Computed values

Task: estimate the rev-vdW-DF2 result for an ultrathin sheet of TaSn2S2Se4 [C2/m] (2 layers).
Answer: DOS within ~0.2 eV of E_F 0.214 states/eV per atom

Q: What does HISS give for the (010) face of Ti2TaAl3 [Cmmm] (17.8 Å film)?
A: The DOS within ~0.2 eV of E_F is 0.419 states/eV per atom.

Q: What does HISS+SOC give for VHfTaC3 [I4mm]?
A: The DOS within ~0.2 eV of E_F is 0.336 states/eV per atom.

Q: What does DFT-PBEsol give for L10 FeNi?
A: The DOS within ~0.2 eV of E_F is 0.642 states/eV per atom, the mean Fermi velocity ⟨v_F⟩ is 4.513 10⁵ m/s, the spin polarisation of the electronic states near the Fermi level is -29.36 % and the maximum site-projected spin moment is 2.533 Bohr magnetons.
Measurements on Fe0.5Ni0.5 (alloy, Fm-3m) find an ordered moment of 2.54 μB (single crystal, for Fe, 300 K, disordered, neutron scattering).

Task: estimate the optB88-vdW result for the (110) surface of Ca2PtAu [P4/mmm] (9.9 Å film) (remark: doubtful).
Answer: DOS within ~0.2 eV of E_F 0.478 states/eV per atom

Task: estimate the DFT (LDA) result for a slab model of the (100) surface of LaPdGaAl2 (about 9 Å thick ({100} on the underlying tetragonal axes), with Tl for the outermost Al).
Answer: DOS within ~0.2 eV of E_F 0.651 states/eV per atom

Task: estimate the HISS+SOC result for the (100) face of Nb2Au [P4/nmm] (5.0 Å film).
Answer: DOS within ~0.2 eV of E_F 0.492 states/eV per atom

Task: estimate the DFT-PBEsol result for the (10-10) surface of La3RhAl3Ge2 [P-62m] (18.7 Å film).
Answer: DOS within ~0.2 eV of E_F 0.490 states/eV per atom

Q: What does optB88-vdW give for RuPdP [F-43m]?
A: The DOS within ~0.2 eV of E_F is 0.446 states/eV per atom and the mean Fermi velocity ⟨v_F⟩ is 6.421 10⁵ m/s.

Q: What does r²SCAN+SOC give for the (101) surface of Zr4CoGa [P4/mcc] (4.1 Å film)?
A: The DOS within ~0.2 eV of E_F is 1.102 states/eV per atom.

Q: What does rVV10 give for an ultrathin sheet of 1T-PdSe2 (2 layers)?
A: The DOS within ~0.2 eV of E_F is 0.463 states/eV per atom.

Q: What does MS0 give for HfAuZn4 [P6/mmm]?
A: The DOS within ~0.2 eV of E_F is 0.344 states/eV per atom.

Task: estimate the DFT (LDA) result for a sheet of Hf2SeTe3 [Pm] (1 layer).
Answer: DOS within ~0.2 eV of E_F 0.194 states/eV per atom

Task: estimate the r²SCAN+rVV10 result for HfNiSi2 [P4/nmm].
Answer: DOS within ~0.2 eV of E_F 0.552 states/eV per atom

Task: estimate the DFT-HSE06 result for the (101) face of Hf5NbFe4 [P4/mmm] (12.2 Å film) (remark: doubtful).
Answer: DOS within ~0.2 eV of E_F 0.372 states/eV per atom

Q: What does DFT-r2SCAN give for rutile-type PdF2?
A: The DOS within ~0.2 eV of E_F is 0.853 states/eV per atom.

Q: What does DFT-r2SCAN give for the (0001) face of Ir3Rh [P6_3/mmc] (11.0 Å film)?
A: The DOS within ~0.2 eV of E_F is 1.331 states/eV per atom.

Task: estimate the DFT-HSE06 result for the (111) surface of Ni2Si [Fm-3m] (9.1 Å film).
Answer: DOS within ~0.2 eV of E_F 0.263 states/eV per atom

Q: What does MVS give for the (110) face of Y3Ru2Ni [P4/mmm] (9.5 Å film)?
A: The DOS within ~0.2 eV of E_F is 0.820 states/eV per atom.

Q: What does DFT-r2SCAN give for Mn2FeGa [Fm-3m]?
A: The DOS within ~0.2 eV of E_F is 0.577 states/eV per atom, the mean Fermi velocity ⟨v_F⟩ is 2.843 10⁵ m/s, the spin polarisation of the electronic states near the Fermi level is 20.25 % and the maximum site-projected spin moment is 2.927 Bohr magnetons.

Q: What does DFT-r2SCAN give for a slab model of the (11-20) surface of CaNbB4 (about 8 Å thick, with Sr for the outermost Ca)?
A: The DOS within ~0.2 eV of E_F is 0.375 states/eV per atom.

Q: What does DFT-PBEsol give for a slab model of the (0001) surface of Fe2Co2Ge (about 12 Å thick (on the ordered crystal's own axes), with Mn for the outermost Fe)?
A: The DOS within ~0.2 eV of E_F is 0.702 states/eV per atom, the spin polarisation of the electronic states near the Fermi level is -12.35 % and the maximum site-projected spin moment is 3.543 Bohr magnetons.

Q: What does DFT-HSE06 give for the (001) surface of Hf2Pt3 [I4/mmm] (14.6 Å film) (remark: doubtful)?
A: The DOS within ~0.2 eV of E_F is 0.671 states/eV per atom.

Task: estimate the DFT-HSE06 result for the (11-20) face of NaFeH3 [P6_3/mmc] (7.5 Å film) (remark: doubtful: the cells may be in different spin or electronic states, so their differences needn't come from the stated change).
Answer: DOS within ~0.2 eV of E_F 0.052 states/eV per atom, spin polarisation of the electronic states near the Fermi level 99.26 % and maximum site-projected spin moment 2.017 Bohr magnetons

Task: estimate the rev-vdW-DF2 result for an ultrathin sheet of TaBSe [R-3m] (2 layers).
Answer: DOS within ~0.2 eV of E_F 0.203 states/eV per atom

Task: estimate the mBEEF result for the (0001) face of Ir3Al4 [R-3m] (13.5 Å film).
Answer: DOS within ~0.2 eV of E_F 0.437 states/eV per atom

Task: estimate the DFT-PBEsol result for the (001) face of BaIr4Si4 [I4/m] (4.1 Å film) (remark: doubtful).
Answer: DOS within ~0.2 eV of E_F 0.665 states/eV per atom

Task: estimate the DFT-PBEsol result for the (110) face of RhAl4Ge [I4_1/amd] (8.4 Å film).
Answer: DOS within ~0.2 eV of E_F 0.315 states/eV per atom

Task: estimate the DFT-PBEsol result for the (0001) surface of VMo4 [R-3m] (4.5 Å film).
Answer: DOS within ~0.2 eV of E_F 1.271 states/eV per atom

Q: What does DFT-HSE06 give for Ru4Rh [P-3m1]?
A: The DOS within ~0.2 eV of E_F is 0.734 states/eV per atom.

Q: What does GAM give for the (110) face of Ti3Au5 [P4/mmm] (12.0 Å film)?
A: The DOS within ~0.2 eV of E_F is 0.857 states/eV per atom, the spin polarisation of the electronic states near the Fermi level is 1.54 % and the maximum site-projected spin moment is 1.207 Bohr magnetons.

Task: estimate the DFT-r2SCAN result for an ultrathin sheet of NbCoTe2 [Cmce] (2 layers).
Answer: DOS within ~0.2 eV of E_F 0.717 states/eV per atom